First-principles data

amorphous InGaZnO4 (cooled at 270 K/ps), Zn atom (bonded to 5 O at 1.97 to 2.28 Å), defect-free, quenched sample 7 by r2SCAN (remark: such values missed their lab check; a learned potential made the glass) -> C_Q(⁶⁷Zn) -15.4 MHz, electric-field-gradient (EFG) asymmetry η 0.45